GeS2 (space group P42/nmc), sheet, 3 layers by PBEsol+D3 => hole effective mass (harmonic mean over directions) 0.677 m_e
Cd3Se2S (space group Cc) by r²SCAN => hole effective mass (harmonic mean over directions) 0.271 m_e, frequency of the highest optical mode at Γ in the computed cell 271.8 cm^-1, CdSe–CdS mixing energy (F-43m endmembers as reference) 2.773 meV atom⁻¹
Hf2SnS3Se3 (space group Cm) by LAK => hole effective mass (harmonic mean over directions) 0.556 m_e
Zr2SnGeO8 (space group I-42m) by mBJ => hole effective mass (harmonic mean over directions) 2.362 m_e
GeSe, sheet by revPBE => hole effective mass (harmonic mean over directions) 0.207 m_e
WSSe (space group Cm), nanosheet, 2 layers by PBE => hole effective mass (harmonic mean over directions) 0.844 m_e
Mg2PbO4 (space group Fd-3m) by PBE+D3(BJ) => hole effective mass (harmonic mean over directions) 1.595 m_e
Bi4PO4Cl (space group C2/m) by PBE => hole effective mass (harmonic mean over directions) 0.573 m_e, arithmetic mean of the Voigt and Reuss shear moduli 32.35 GPa, E_VRH 78.81 GPa
In2Ga3AlAs3P3 (space group P1) by PBE+D3 => hole effective mass (harmonic mean over directions) 0.132 m_e
YBiSSe2 (space group R3m) by LDA => hole effective mass (harmonic mean over directions) 0.510 m_e
Mg2Sn2SiGeO10 (space group Cm) by PBE (remark: doubtful) => hole effective mass (harmonic mean over directions) 2.988 m_e
Ge4SSeTe2 (space group Pm) by rev-vdW-DF2 (remark: doubtful) => hole effective mass (harmonic mean over directions) 0.405 m_e
Ca6N2BiSb (space group Fm-3m) by PBE => hole effective mass (harmonic mean over directions) 0.139 m_e, arithmetic mean of the Voigt and Reuss shear moduli 47.98 GPa, E_VRH 112.0 GPa, frequency of the highest optical mode at Γ in the computed cell 401.4 cm^-1, Ca3NBi–Ca3NSb mixing energy (Pm-3m endmembers as reference) 0.818 meV atom⁻¹, Poisson's ratio (Hill) 0.167
Al5InP2As3Sb (space group P1) by PBE => hole effective mass (harmonic mean over directions) 0.270 m_e, arithmetic mean of the Voigt and Reuss shear moduli 36.05 GPa, E_VRH 91.20 GPa, frequency of the highest optical mode at Γ in the computed cell 404.9 cm^-1, Al6P2As3Sb–In6P2As3Sb mixing energy (Cm endmembers as reference) -2.511 meV atom⁻¹, Poisson's ratio (Hill) 0.265
ordered In0.5Ga0.5S (space group R3m), nanosheet, 2 layers by PBE+D3(BJ) => hole effective mass (harmonic mean over directions) 3.791 m_e
SnWO5 (space group Cm) by PBEsol (remark: doubtful) => hole effective mass (harmonic mean over directions) 5.487 m_e